First-principles data

| Formula | System | Method | Remark | Result |
|---|---|---|---|---|
| bare Ru(0001) slab | surface Ru atom (bonded to 9 Ru, and to N and Ta of the adsorbate; 0.2 Å above the adsorbate-free surface's top heavy atom) beside intact adsorbed Ta(NMe2)5, at a coverage of 0.99/nm² | RPBE ΔSCF on r²SCAN+rVV10 geometries | its lab check passed, but had no case like this; at best metastable, as a reacted form is lower | ruthenium 3d5/2 electron binding energy below the Fermi level after calibration against a single experimental peak 279.79 eV; Ru 3d5/2 chemical shift referenced to the substrate's own Ru 3d5/2 line -0.21 eV |
| bare RuAl(110) | surface Ru atom (bonded to H, 6 Al and 4 Ru; level with the adsorbate-free surface's top heavy atom; one of 2 alike) beside intact adsorbed Zr(NMe2)4, coverage 1.00 per nm² | PBEsol ΔSCF on r²SCAN+rVV10 geometries | its lab check passed, but had no case like this; its calibration, in a metal, may not carry over | ruthenium 3d5/2 electron binding energy below the Fermi level after calibration against a single experimental peak 278.58 eV |